Simulation summary

Within HSE, the vacancy–H complex (Va_Sn–H_i) in cassiterite (SnO2) (charge -2, spin 1/2, about C1 symmetry, nucleus: Sn with 6 O at 2.06 to 2.08 Å, 3.58 Å from the atom with the most spin) (remark: the isotropic part lacks core polarization) is found to have a smallest-magnitude ¹¹⁹Sn A-tensor principal component of 19.1 MHz, an intermediate-magnitude principal value of the ¹¹⁹Sn hyperfine tensor of 21.0 MHz and an A(¹¹⁹Sn) principal value (largest in magnitude) of 22.1 MHz. Within ωB97M-V//ωB97X-D3(BJ), the gas-phase dissociative electron attachment e⁻ + Si(OH)(OtBu)3 → Si(OH)(OtBu)2 + OtBu⁻ (remark: not checked against measurements) is found to have a reaction threshold energy from thermochemistry at 0 K of 3.76 eV. An O atom (bonded to 2 Ga at 1.84 to 1.89 Å) in Ga-Zn-O in the amorphous phase (Ga:Zn at. ratio 2:1) (no defects, quench #2) was studied in r²SCAN (remark: such values missed their lab check; a learned potential made the glass), where its ¹⁷O C_Q equals 4.55 MHz and its EFG asymmetry parameter η equals 0.50. Within DLPNO-CCSD(T)/CBS//B3LYP-D4 plus ωB97M-V/SMD solvation, the formation of ZrF3(OP(O)(OH)2) and Zr(OH)4 from H3PO4 and Zr(OH)3(OZrF3) in water (undissociated solutes at 1 mol L⁻¹ in pure water, no explicit solvent molecules) (remark: checked against only a few measurements) is found to have a ΔG of reaction (25 °C) of 5.1 kJ mol⁻¹. Within HSE, Te on Si's site in diamond cubic Si [Fd-3m] (charge +2) is found to have a tellurium–silicon distance for the 4 closest silicon neighbors of 2.60 Å and a k_stretch(Te–Si) for the 4 nearest Si atoms of 5.0 eV/Å². Within HSE, a vacancy of Ge in zinc-blende SiGe [F-43m] (an ordered alloy, charge -1, spin 1/2, about Cs symmetry, nucleus: Ge with 4 Si at 2.40 to 2.42 Å, 6.26 Å from the atom with the most spin) (remark: a lower, rearranged state exists; the state is in doubt; the ground state is unsure; the isotropic part lacks core polarization) is found to have an isotropic component of the germanium-73 hyperfine tensor of -3.28 MHz and a ⁷³Ge anisotropic hf coupling A_aniso (A∥ = A_iso + 2A_aniso) of -0.90 MHz. gaseous FeH (name: iron monohydride) was studied in ωB97M-V//ωB97X-D3(BJ) (remark: not checked against measurements), where its ionization energy without geometry relaxation equals 7.61 eV, its IP_ad equals 7.62 eV, its vertical electron affinity (VEA) equals 0.63 eV, its adiabatic electron affinity (AEA) equals 0.69 eV and its vertical electron detachment energy of the anion equals 0.76 eV. Within transition-state theory on HSE06-D3(BJ)//r2SCAN+rVV10, the reaction SiCl3CH3(g) → SiCl2CH3* + Cl* (dissociative adsorption) at two neighbouring top atoms (bare Si and bare Si) on 4H-SiC (0001) surface with the remaining sites H-covered (periodic surface cell, 0.98 nm²) (remark: r2SCAN+rVV10 missed its lab check on barriers; a spin crossing wasn't calculated; its electronic state is in doubt) is found to have a decadic logarithm of the rate per available site in 1/s, from the gas phase over the barrier, at 1 Torr and 1100 °C of 2.5, a decadic logarithm of the rate per available site in 1/s, from the gas phase over the barrier, at 1 Torr and 1350 °C of 2.3 and a decadic logarithm of the rate per available site in 1/s, from the gas phase over the barrier, at 1 Torr and 1600 °C of 2.3.